Calculated properties

formula	space group	method	result	measured
CrGa	Pnma, No. 62	DFT-r2SCAN	modulus of elasticity in shear 42 GPa; modulus of elasticity 110 GPa	-
manganese dioxide	Pbcn, No. 60	DFT-r2SCAN	ρ 5.33 g cm⁻³; decomposition energy ΔEd (compound minus competing phases) 16 meV atom⁻¹; cohesive energy per atom 4.96 eV/atom	MnO2 (phase not stated): cohesive energy = 1299.1 kJ/mol, or 4.4881 eV per atom (298.15 K, atomisation enthalpy at 298 K); MnO2 (tetragonal, P42/mnm): density = 5.08 g/cm³ (298 K)